Computed values

With r2SCAN+rVV10, we obtain for thallium(I) triiodide (Pnma, No. 62) an atomic volume of 39.4 Å³/atom.
With r2SCAN+rVV10, we obtain for NiSrSb (P6<sub>3</sub>/mmc, No. 194) a maximum ρλ over the transport axes of 81.3 ×10⁻¹⁶ Ω m² and a spin polarization of the current of -12 %.